LDA predicts that CrTe5 (Cmmm) has a net moment of 0.58 μB/atom.